Q: What does r²SCAN give for Ti3IrO(110) surface [Cmcm, No. 63] (8.6 Å slab) (remark: doubtful: the cells may differ in a second way, such as a distortion that only some of them made, so their differences needn't come from the stated change)?
A: The WF is 3.09 eV.

Q: What does r2SCAN+D3(BJ) give for MgZrZn2(110) surface [Fm-3m, No. 225] (16.1 Å slab)?
A: The WF is 4.34 eV.

Task: estimate the PBEsol result for Hf6Fe5Co(001) surface [Immm, No. 71] (19.8 Å slab).
Answer: WF 4.32 eV

Task: estimate the HISS result for V3Rh2(110) surface [I4/mmm, No. 139] (8.3 Å slab).
Answer: WF 4.74 eV

Q: What does LAK give for RuPdGeSi(010) surface [Pmn2_1, No. 31] (11.3 Å slab) (remark: doubtful)?
A: The WF is 4.66 eV.

Q: What does r²SCAN give for ZrCuSn(11-20) surface [P6_3mc, No. 186] (8.8 Å slab)?
A: The WF is 4.31 eV.

Q: What does LDA give for a (11-20) film of LaY4Al2 (thickness t ≈ 8 Å (ordered-cell indices), In substitution at the outermost Al sites)?
A: The WF is 3.65 eV.

Task: estimate the HSEsol result for the (11-20) surface of HfZrNb2N4 [P3m1] (6.1 Å film).
Answer: WF 3.88 eV

Task: estimate the r²SCAN result for Y5NiAu4(110) surface [P4/mmm, No. 123] (5.0 Å slab).
Answer: WF 3.23 eV

Task: estimate the r²SCAN result for the (100) surface of Ti2Pd2In [P4/mbm] (11.0 Å film).
Answer: WF 3.86 eV

Q: What does HSE03+SOC give for Nb4Ru(110) surface [C2/m, No. 12] (12.7 Å slab)?
A: The WF is 4.07 eV.

Task: estimate the PBEsol result for Li2NbF6(10-10) surface [P-31m, No. 162] (8.6 Å slab) (remark: doubtful: a missing or small moment may come from starting with too little spin, or none).
Answer: WF 2.85 eV

Q: What does HISS give for Au3SnSb2(100) surface [I4/mmm, No. 139] (8.0 Å slab)?
A: The WF is 4.73 eV.

Q: What does PBEsol give for VMoN(100) surface [P4/nmm, No. 129] (4.3 Å slab)?
A: The WF is 4.12 eV.

Q: What does r²SCAN give for a (010) slab of NaO3 (sodium ozonide) [Imm2, No. 44] (10.8 Å slab)?
A: The WF is 5.52 eV.

Task: estimate the LDA result for a (100) film of IrCuZnGa (about 10 Å thick, with Li for the outermost Cu).
Answer: WF 4.12 eV